- tBuCOOH adsorbed on amorphous HfO2 with 6.7 OH per nm², coverage 0.84 per nm², reacted: split into C5H9O2 (on Hf) and H (on O), 1 O-H bond opened: RPBE-D3//r²SCAN+rVV10 (remark: not checked against measurements; one small patch, and a learned potential made the glass; other products may be lower) energy of reactive adsorption from the gas phase, negative for exothermic adsorption -1.18 eV
- Zr(NEtMe)4 adsorbed on amorphous SiO2 with 4.1 OH per nm², coverage 0.69 per nm², reacted: ZrC12H34N4 (with H2 from the surface, on O): HSE06-D3//r²SCAN+rVV10 (remark: the same calculation in r2SCAN+rVV10 missed its lab check; one small patch, and a learned potential made the glass; the surface is metastable, as it has a lower form; other products may be lower) energy of reactive adsorption from the gas phase, negative for exothermic adsorption -3.46 eV